1. HfO2 in Pca21, vacancy of O next to a vacancy of O, charge +1, spin 1/2, on the O site with 3 Hf at a mean 2.10 Å and the O site with 4 Hf at a mean 2.18 Å, about C1 symmetry, nucleus: Hf with 5 O at 2.03 to 2.22 Å, 3.85 Å from the atom with the most spin: r²SCAN on HSE06 geometries (remark: hardly checked against measurements for such a metal; the electron may be partly the host's own; the orbital term is left out, and may be large; the isotropic part lacks core polarization) A_iso(¹⁷⁷Hf) 26.2 MHz, ¹⁷⁷Hf anisotropic hyperfine parameter b (A∥ = a + 2b) 7.35 MHz